With DFT-r2SCAN, we obtain for tetragonal Al₂Pd₂Sr (space group I4/mmm) a formation energy of -0.72 eV/atom. With r2SCAN+rVV10, we obtain for RbAsSe2 (space group P-1) a calculated band gap of 1.65 eV. Calculations on La5LuF18 (space group P1) with DFT-PBEsol yield a density of 6.45 g/cm³. With r2SCAN with independent particles and HSE06's gap, we obtain for tetragonal ZnC₄O₄ (space group I4̄) (gap: HSE06, wavelength: 589, thickness: 500) a spread of the onset of absorption between polarisations of 0.29 eV, an absorption coefficient at 589 nm of 0.00 per μm, an electronic permittivity by independent particles of 3.48 and a Abbe number of 17.5. With DFT-HSE06, we obtain for monoclinic V₂TiUO₁₀ (space group C2/c) a calculated band gap of 3.52 eV. With DFT-r2SCAN, we obtain for orthorhombic Co₂Y₃Ge₃ (space group Cmcm) a largest atomic moment of 1.32 μB, a magnetisation of 0.00 T, a size of the spin polarisation at Fermi level of 0.0 % and a lead of parallel spins over the best other order of -5 meV per magnetic atom. Calculations on cubic CdLa₃C (space group Pm3̄m) with a learned potential, on a structure that the potential relaxed and DFT didn't yield a volume by a learned potential, on a structure that it relaxed and DFT didn't of 28.32 Å³ per atom, a formation energy by a learned potential, on a structure that it relaxed and DFT didn't of -0.192 eV per atom and an energy above rivals by a learned potential, on a structure that it relaxed and DFT didn't of 49 meV per atom. With PET-OMat, we obtain for monoclinic Zn₄Ag₂NiYb₂ (space group Cm) a rise of pressure for each kelvin at fixed volume and 300 K by a learned potential of 4.86 MPa/K. Calculations on Na2TlNb3O9 (space group P3c1) with r2SCAN+rVV10 yield a density of 5.91 g/cm³, an energy above competing phases of 41 meV/atom and a cohesive energy of 5.97 eV/atom. With DFT-r2SCAN, we obtain for hexagonal MnSr₃N₃ (space group P6₃/m) a largest atomic moment of 1.29 μB and a size of the spin polarisation at Fermi level of 99 %. With r2SCAN+rVV10, we obtain for monoclinic Sr₂SiSe₄ (space group P2₁) a formation energy of -1.62 eV/atom. With DFT-r2SCAN, we obtain for monoclinic IrTe₂ (space group C2/m) a magnetic moment of 0.00 μB/atom. Calculations on hexagonal AuRb₃O (space group P6₃/mmc) with r2SCAN+rVV10 yield a calculated band gap of 1.16 eV. Calculations on rhombohedral Nb₂CSb₂ (space group R3̄m) with vdW-DF-cx yield a density of 7.59 g/cm³, an energy above competing phases of 61 meV/atom and a states at Fermi level of 0.46 per eV per atom. Calculations on α-NbO2 (space group I41/a) with DFT-r2SCAN yield an electronic permittivity of 9.74, a lowest optical vibration of 72 cm⁻¹, a highest vibration at Γ, with the longitudinal shift of 777 cm⁻¹, a largest principal refractive index of 3.13 and a largest principal Born charge of Nb of 7.85 e. When NbO2 (I41/a) is measured, the electronic permittivity is 7.4 (low-temperature tetragonal, along c, 298 K, IR reflectance oscillator fit). With r2SCAN+U, we obtain for monoclinic NiF₃ (space group C2/c) a volume of 10.7 Å³/atom. With DFT-r2SCAN, we obtain for orthorhombic Nb₄LaNaO₁₂ (space group Pmm2) a volume of 13.4 Å³/atom. With DFT-HSE06, we obtain for orthorhombic SnIBr (space group Pnma) a calculated least direct gap of 2.98 eV. With GW (G0W0@r2SCAN), we obtain for LiRhGeO4 (space group Imma) a calculated band gap of 3.58 eV. Calculations on orthorhombic HgNa₂F₄ (space group Pnma) with DFT-r2SCAN yield an electronic permittivity of 2.62, a lowest optical vibration at Γ of -31 cm⁻¹ and a highest vibration at Γ, with the longitudinal shift of 439 cm⁻¹. With DFT-r2SCAN, we obtain for Cu2Zn (space group Immm) a magnetic moment of 0.00 μB/atom. Calculations on orthorhombic ZrThN₂I₂ (space group Pmmn) with r2SCAN+rVV10 yield a calculated band gap of 1.11 eV. Calculations on monoclinic ZnLi₂F₄ (space group C2/m) with r2SCAN+rVV10 yield a lowest optical vibration at Γ of 60 cm⁻¹, a highest vibration at Γ, with the longitudinal shift of 673 cm⁻¹, a total width of the hyperbolic ranges of 392 cm⁻¹ and a lowest polar vibration of 149 cm⁻¹. With DFT-r2SCAN, we obtain for orthorhombic In₂Ba (space group Imma) a volume of 32.6 Å³/atom. With DFT-r2SCAN, we obtain for Ti2Nb2CuGe (space group F222) a density of 7.17 g/cm³, an energy above competing phases of 64 meV/atom, a cohesive energy of 5.30 eV/atom and a states at Fermi level of 1.07 per eV per atom. With r2SCAN+rVV10, we obtain for tetragonal Bi₂IrRhZr₂ (space group I4̄2d) a volume of 21.9 Å³/atom. Calculations on monoclinic Rb₂GeS₃ (space group C2/m) with DFT-r2SCAN yield a formation energy of -1.12 eV/atom. With DFT-r2SCAN, we obtain for Fe2NiIr (space group I4/mmm) a largest atomic moment of 3.14 μB, a magnetisation of 0.00 T, a size of the spin polarisation at Fermi level of 0.0 % and a lead of parallel spins over the best other order of -17 meV per magnetic atom. Calculations on monoclinic Pb₂NaBr₅ (space group C2/c) with r2SCAN+rVV10 yield a volume of 29.5 Å³/atom. Calculations on P4O6S4 (space group R3c) with r2SCAN+rVV10 yield a formation energy of -1.35 eV/atom. Calculations on monoclinic YBr₄O₃Cl (space group Pc) with DFT-HSE06 yield a calculated least direct gap of 2.84 eV. With DD-r2SCANH, we obtain for orthorhombic Na₂SiS₃ (space group Cmc2₁) a calculated band gap of 5.34 eV.